We ran scalar-relativistic r²SCAN on the Cr–Zn pair (neutral atoms, isolated) (lowest-energy state found, ratio of the interatomic potential to the unscreened nuclear repulsion) (remark: not checked against measurements) and found that its Coulomb screening function at an internuclear distance of 0.25 Å is 0.188, its Coulomb screening function at an internuclear distance of 0.3 Å is 0.146, its Coulomb screening function at an internuclear distance of 0.35 Å is 0.116, its Coulomb screening function at an internuclear distance of 0.4 Å is 0.0942, its Coulomb screening function at an internuclear distance of 0.45 Å is 0.0733 and its Coulomb screening function at an internuclear distance of 0.5 Å is 0.0572.
When the S–Ag pair (neutral atoms, isolated) (lowest-energy state found, ratio of the interatomic potential to the unscreened nuclear repulsion) is calculated with scalar-relativistic r²SCAN (remark: not checked against measurements), the Coulomb screening function at an internuclear distance of 2 Å is -0.000347 and the Coulomb screening function at an internuclear distance of 2.2 Å is -0.000491.
We ran scalar-relativistic r²SCAN on the Si–Y pair (neutral atoms, isolated) (lowest-energy state found, ratio of the interatomic potential to the unscreened nuclear repulsion) (remark: not checked against measurements) and found that its Coulomb screening function at an internuclear distance of 1.1 Å is 0.0104, its Coulomb screening function at an internuclear distance of 1.2 Å is 0.00745, its Coulomb screening function at an internuclear distance of 1.3 Å is 0.00522, its Coulomb screening function at an internuclear distance of 1.4 Å is 0.00360, its Coulomb screening function at an internuclear distance of 1.5 Å is 0.00244 and its Coulomb screening function at an internuclear distance of 1.6 Å is 0.00160.
When a pair of neutral Pd atoms in vacuum (lowest-energy state found, ratio of the interatomic potential to the unscreened nuclear repulsion) is calculated with scalar-relativistic r²SCAN (remark: not checked against measurements), the Coulomb screening function at an internuclear distance of 2.4 Å is -0.000118.
When the K–Mo pair (neutral atoms, isolated) (lowest-energy state found, ratio of the interatomic potential to the unscreened nuclear repulsion) is calculated with scalar-relativistic r²SCAN (remark: not checked against measurements), the Coulomb screening function at an internuclear distance of 0.6 Å is 0.0434, the Coulomb screening function at an internuclear distance of 0.7 Å is 0.0309, the Coulomb screening function at an internuclear distance of 0.8 Å is 0.0219, the Coulomb screening function at an internuclear distance of 0.9 Å is 0.0152, the Coulomb screening function at an internuclear distance of 1 Å is 0.0108 and the Coulomb screening function at an internuclear distance of 1.1 Å is 0.00788.
We ran scalar-relativistic r²SCAN on an isolated pair of neutral Cl and Ar atoms (lowest electronic state found, the interaction energy over the bare nuclei's repulsion) (remark: not checked against measurements) and found that its Coulomb screening function at an internuclear distance of 1.6 Å is 0.00329, its Coulomb screening function at an internuclear distance of 1.8 Å is 0.00181, its Coulomb screening function at an internuclear distance of 2 Å is 0.000933, its Coulomb screening function at an internuclear distance of 2.2 Å is 0.000439, its Coulomb screening function at an internuclear distance of 2.4 Å is 0.000181 and its Coulomb screening function at an internuclear distance of 2.6 Å is 5.54e-05.
When the Y–Cd pair (neutral atoms, isolated) (lowest-energy state found, ratio of the interatomic potential to the unscreened nuclear repulsion) is calculated with scalar-relativistic r²SCAN (remark: not checked against measurements), the Coulomb screening function at an internuclear distance of 0.7 Å is 0.0244, the Coulomb screening function at an internuclear distance of 0.8 Å is 0.0167, the Coulomb screening function at an internuclear distance of 0.9 Å is 0.0114, the Coulomb screening function at an internuclear distance of 1 Å is 0.00794, the Coulomb screening function at an internuclear distance of 1.1 Å is 0.00566 and the Coulomb screening function at an internuclear distance of 1.2 Å is 0.00410.
When the Mo–Tc pair (neutral atoms, isolated) (lowest-energy state found, ratio of the interatomic potential to the unscreened nuclear repulsion) is calculated with scalar-relativistic r²SCAN (remark: not checked against measurements), the Coulomb screening function at an internuclear distance of 0.3 Å is 0.124, the Coulomb screening function at an internuclear distance of 0.35 Å is 0.0984, the Coulomb screening function at an internuclear distance of 0.4 Å is 0.0794, the Coulomb screening function at an internuclear distance of 0.45 Å is 0.0626, the Coulomb screening function at an internuclear distance of 0.5 Å is 0.0503 and the Coulomb screening function at an internuclear distance of 0.6 Å is 0.0341.
When the Ca–Te pair (neutral atoms, isolated) (lowest-energy state found, ratio of the interatomic potential to the unscreened nuclear repulsion) is calculated with scalar-relativistic r²SCAN (remark: not checked against measurements), the Coulomb screening function at an internuclear distance of 1.2 Å is 0.00671, the Coulomb screening function at an internuclear distance of 1.3 Å is 0.00495, the Coulomb screening function at an internuclear distance of 1.4 Å is 0.00367, the Coulomb screening function at an internuclear distance of 1.5 Å is 0.00270, the Coulomb screening function at an internuclear distance of 1.6 Å is 0.00197 and the Coulomb screening function at an internuclear distance of 1.8 Å is 0.000911.
When the F–Ti pair (neutral atoms, isolated) (lowest-energy state found, ratio of the interatomic potential to the unscreened nuclear repulsion) is calculated with scalar-relativistic r²SCAN (remark: not checked against measurements; r2SCAN's free Ti atom has a configuration that isn't the lowest in CCSD(T)), the Coulomb screening function at an internuclear distance of 1.3 Å is 0.000419, the Coulomb screening function at an internuclear distance of 1.4 Å is -0.00121 and the Coulomb screening function at an internuclear distance of 1.5 Å is -0.00233.
When an isolated pair of neutral Mo and Rh atoms (lowest electronic state found, the interaction energy over the bare nuclei's repulsion) is calculated with scalar-relativistic r²SCAN (remark: not checked against measurements), the Coulomb screening function at an internuclear distance of 0.3 Å is 0.123, the Coulomb screening function at an internuclear distance of 0.35 Å is 0.0981, the Coulomb screening function at an internuclear distance of 0.4 Å is 0.0781, the Coulomb screening function at an internuclear distance of 0.45 Å is 0.0619, the Coulomb screening function at an internuclear distance of 0.5 Å is 0.0500 and the Coulomb screening function at an internuclear distance of 0.6 Å is 0.0342.
We ran scalar-relativistic r²SCAN on the S–Ar pair (neutral atoms, isolated) (lowest-energy state found, ratio of the interatomic potential to the unscreened nuclear repulsion) (remark: not checked against measurements) and found that its Coulomb screening function at an internuclear distance of 0.45 Å is 0.102, its Coulomb screening function at an internuclear distance of 0.5 Å is 0.0849, its Coulomb screening function at an internuclear distance of 0.6 Å is 0.0620, its Coulomb screening function at an internuclear distance of 0.7 Å is 0.0476, its Coulomb screening function at an internuclear distance of 0.8 Å is 0.0369 and its Coulomb screening function at an internuclear distance of 0.9 Å is 0.0278.
When the Pd–In pair (neutral atoms, isolated) (lowest-energy state found, ratio of the interatomic potential to the unscreened nuclear repulsion) is calculated with scalar-relativistic r²SCAN (remark: not checked against measurements), the Coulomb screening function at an internuclear distance of 0.35 Å is 0.0940, the Coulomb screening function at an internuclear distance of 0.4 Å is 0.0739, the Coulomb screening function at an internuclear distance of 0.45 Å is 0.0599, the Coulomb screening function at an internuclear distance of 0.5 Å is 0.0495, the Coulomb screening function at an internuclear distance of 0.6 Å is 0.0339 and the Coulomb screening function at an internuclear distance of 0.7 Å is 0.0226.
We ran scalar-relativistic r²SCAN on the Al–Ir pair (neutral atoms, isolated) (lowest-energy state found, ratio of the interatomic potential to the unscreened nuclear repulsion) (remark: not checked against measurements) and found that its Coulomb screening function at an internuclear distance of 0.6 Å is 0.0331, its Coulomb screening function at an internuclear distance of 0.7 Å is 0.0228 and its Coulomb screening function at an internuclear distance of 0.8 Å is 0.0160.
When the Ne–Pb pair (neutral atoms, isolated) (lowest-energy state found, ratio of the interatomic potential to the unscreened nuclear repulsion) is calculated with scalar-relativistic r²SCAN (remark: not checked against measurements; lacks spin-orbit coupling, which matters here), the Coulomb screening function at an internuclear distance of 1.5 Å is 0.00153, the Coulomb screening function at an internuclear distance of 1.6 Å is 0.00107, the Coulomb screening function at an internuclear distance of 1.8 Å is 0.000516, the Coulomb screening function at an internuclear distance of 2 Å is 0.000243, the Coulomb screening function at an internuclear distance of 2.2 Å is 0.000108 and the Coulomb screening function at an internuclear distance of 2.4 Å is 4.19e-05.
We ran scalar-relativistic r²SCAN on the Sr–In pair (neutral atoms, isolated) (lowest-energy state found, ratio of the interatomic potential to the unscreened nuclear repulsion) (remark: not checked against measurements) and found that its Coulomb screening function at an internuclear distance of 2.2 Å is 0.000220, its Coulomb screening function at an internuclear distance of 2.4 Å is 8.34e-05, its Coulomb screening function at an internuclear distance of 2.6 Å is 2.32e-06 and its Coulomb screening function at an internuclear distance of 2.8 Å is -4.01e-05.
We ran scalar-relativistic r²SCAN on the Ne–Ti pair (neutral atoms, isolated) (lowest-energy state found, ratio of the interatomic potential to the unscreened nuclear repulsion) (remark: not checked against measurements) and found that its Coulomb screening function at an internuclear distance of 0.4 Å is 0.124, its Coulomb screening function at an internuclear distance of 0.45 Å is 0.101, its Coulomb screening function at an internuclear distance of 0.5 Å is 0.0814 and its Coulomb screening function at an internuclear distance of 0.6 Å is 0.0533.
When the Ga–Sr pair (neutral atoms, isolated) (lowest-energy state found, ratio of the interatomic potential to the unscreened nuclear repulsion) is calculated with scalar-relativistic r²SCAN (remark: not checked against measurements), the Coulomb screening function at an internuclear distance of 1.2 Å is 0.00439, the Coulomb screening function at an internuclear distance of 1.3 Å is 0.00323, the Coulomb screening function at an internuclear distance of 1.4 Å is 0.00239, the Coulomb screening function at an internuclear distance of 1.5 Å is 0.00178, the Coulomb screening function at an internuclear distance of 1.6 Å is 0.00133 and the Coulomb screening function at an internuclear distance of 1.8 Å is 0.000748.
When the He–Ca pair (neutral atoms, isolated) (lowest-energy state found, ratio of the interatomic potential to the unscreened nuclear repulsion) is calculated with scalar-relativistic r²SCAN (remark: not checked against measurements), the Coulomb screening function at an internuclear distance of 0.6 Å is 0.0850, the Coulomb screening function at an internuclear distance of 0.7 Å is 0.0647, the Coulomb screening function at an internuclear distance of 0.8 Å is 0.0509, the Coulomb screening function at an internuclear distance of 0.9 Å is 0.0402, the Coulomb screening function at an internuclear distance of 1 Å is 0.0314 and the Coulomb screening function at an internuclear distance of 1.1 Å is 0.0241.
We ran scalar-relativistic r²SCAN on the Al–Cr pair (neutral atoms, isolated) (lowest-energy state found, ratio of the interatomic potential to the unscreened nuclear repulsion) (remark: not checked against measurements) and found that its Coulomb screening function at an internuclear distance of 0.15 Å is 0.358, its Coulomb screening function at an internuclear distance of 0.2 Å is 0.273, its Coulomb screening function at an internuclear distance of 0.25 Å is 0.216, its Coulomb screening function at an internuclear distance of 0.3 Å is 0.176, its Coulomb screening function at an internuclear distance of 0.35 Å is 0.140 and its Coulomb screening function at an internuclear distance of 0.4 Å is 0.111.
We ran scalar-relativistic r²SCAN on the Mo–Re pair (neutral atoms, isolated) (lowest-energy state found, ratio of the interatomic potential to the unscreened nuclear repulsion) (remark: not checked against measurements) and found that its Coulomb screening function at an internuclear distance of 0.8 Å is 0.0112, its Coulomb screening function at an internuclear distance of 0.9 Å is 0.00738 and its Coulomb screening function at an internuclear distance of 1 Å is 0.00486.
We ran scalar-relativistic r²SCAN on the Sc–Hg pair (neutral atoms, isolated) (lowest-energy state found, ratio of the interatomic potential to the unscreened nuclear repulsion) (remark: not checked against measurements) and found that its Coulomb screening function at an internuclear distance of 2.2 Å is 0.000121, its Coulomb screening function at an internuclear distance of 2.4 Å is 3.88e-05, its Coulomb screening function at an internuclear distance of 2.6 Å is 1.48e-06 and its Coulomb screening function at an internuclear distance of 2.8 Å is -1.71e-05.
We ran scalar-relativistic r²SCAN on the B–Ar pair (neutral atoms, isolated) (lowest-energy state found, ratio of the interatomic potential to the unscreened nuclear repulsion) (remark: not checked against measurements) and found that its Coulomb screening function at an internuclear distance of 0.7 Å is 0.0617, its Coulomb screening function at an internuclear distance of 0.8 Å is 0.0454, its Coulomb screening function at an internuclear distance of 0.9 Å is 0.0321, its Coulomb screening function at an internuclear distance of 1 Å is 0.0223, its Coulomb screening function at an internuclear distance of 1.1 Å is 0.0155 and its Coulomb screening function at an internuclear distance of 1.2 Å is 0.0109.
We ran scalar-relativistic r²SCAN on the Se–Nb pair (neutral atoms, isolated) (lowest-energy state found, ratio of the interatomic potential to the unscreened nuclear repulsion) (remark: not checked against measurements) and found that its Coulomb screening function at an internuclear distance of 1.3 Å is 0.00302, its Coulomb screening function at an internuclear distance of 1.4 Å is 0.00201, its Coulomb screening function at an internuclear distance of 1.5 Å is 0.00127, its Coulomb screening function at an internuclear distance of 1.6 Å is 0.000712, its Coulomb screening function at an internuclear distance of 1.8 Å is 2.83e-06 and its Coulomb screening function at an internuclear distance of 2 Å is -0.000360.